Computed values

Ca3Sb2 in Pnma; r2SCAN+rVV10; mh* (∥ c): 0.99 m0; hole mass along the a-axis: 2.2 m0; mh* along b: 3.6 m0
Cr5Rh in P4/mmm; DFT-r2SCAN; volume-specific absorption cross-section σ_abs/V of a small sphere in H₂O (400–700 nm): 9.4 μm²/μm³; volume-specific absorption cross-section σ_abs/V of a small sphere in H₂O (700–1350 nm): 3.2 μm²/μm³
Ca2CrSbO6 in P21/m; r2SCAN+U; ratio of bulk to shear moduli (K/G): 1.77; longitudinal wave speed cL: 7.74 km s⁻¹; shear wave velocity: 4.40 km s⁻¹; average sound speed v_avg: 4.89 km s⁻¹; Debye temperature: 644 K; κph,min: 1.8 W/(m K)
VO2F in P1; DFT-r2SCAN; ratio of bulk to shear moduli (K/G): 0.86; longitudinal wave speed cL: 4.60 km s⁻¹; shear wave velocity: 3.10 km s⁻¹; average sound speed v_avg: 3.38 km s⁻¹; Debye temperature: 435 K; κph,min: 1.1 W/(m K)
Cs2KTe3 in Cmcm; r2SCAN+rVV10; real part of the relative permittivity at 633 nm: 1.2; absorptive part ε2 of the complex permittivity for 633 nm light: 0.26
Bi2NiO6 in Pnnm; r2SCAN+U shifted to the HSE06 gap; long-wavelength index of refraction: 2.86; clamped-ion dielectric permittivity ε(∞): 8.16; n at 589 nm: 2.74; zero-frequency electronic birefringence Δn(0): 0.219; birefringence at a wavelength of 589 nm: 0.254; photon energy hν at the 1 per micron onset of direct absorption: 0.87 eV
La2Au3Sn in Pmm2; DFT-r2SCAN; electron occupation of the 5d subshell per lanthanum atom: 2.1; centre of gravity of the occupied La 5d states with respect to the Fermi energy: -2.72 eV; electron occupation of the 4f subshell per lanthanum atom: 0.2; centre of gravity of the occupied La 4f states with respect to the Fermi energy: -2.03 eV; electron occupation of the 5d subshell per gold atom: 9.6; centre of gravity of the occupied Au 5d states with respect to the Fermi energy: -4.82 eV
MoPdAu in I4mm; DFT-r2SCAN; real part of the relative permittivity at 633 nm: -10; absorptive part ε2 of the complex permittivity for 633 nm light: 19
Cs3OsCl7 in P4/mbm; r2SCAN+rVV10; Néel point: 11 K; mean-field ordering temperature: 19 K; Curie–Weiss temperature: -7.4 K; bandwidth of the spin-wave dispersion: 6.3 meV; spin-wave velocity along the fastest direction: 3.6 km s⁻¹; minimum magnon velocity v_min: 1.7 km s⁻¹
Ba5CaAu3 in P2/m; DFT-r2SCAN; nearest-neighbour Ca–Au distance: 3.00 Å; nearest-neighbour Ba–Au distance: 3.25 Å
Ba2MgReN4 in P21/m; DFT-r2SCAN; nearest-neighbour Re–N distance: 1.82 Å; nearest-neighbour Mg–N distance: 2.05 Å; nearest-neighbour Ba–N distance: 2.83 Å
EuTmCuS3 in Cmcm; DFT-r2SCAN (remark: elastically unstable); elastic constant C44: -4.8 GPa; elastic constant C55: 41.4 GPa; elastic constant C66: 52.8 GPa